In3Au2Sb2P3 (space group Cm) / MACE-MPA-0 (machine-learned potential) / cell volume per atom: 22 Å3/atom
Sr2Pd2Ag (space group P4/mbm) / DFT-r2SCAN (remark: doubtful) / electronic density of states near the Fermi level (within about 0.2 eV): 0.473 states/eV per atom